Calculated properties

Formula & Symmetry & System & Method & Distance between the Al-N neighbours that the load stretches most (at 10% mean linear strain) [Å] & Distance between the Al-N neighbours that the load stretches most (at 12% mean linear strain) [Å] & Distance between the Al-N neighbours that the load stretches most (at 13% mean linear strain) [Å] & Distance between the Al-N neighbours that the load stretches most (at 13.5% mean linear strain) [Å] & Distance between the Al-N neighbours that the load stretches most (at 13.8% mean linear strain) [Å] \\
\hline
aluminum nitride & P6₃mc, no. 186 & wurtzite-type, under isotropic tension & r2SCAN & 2.093 & 2.134 & 2.156 & 2.192 & 2.230 \\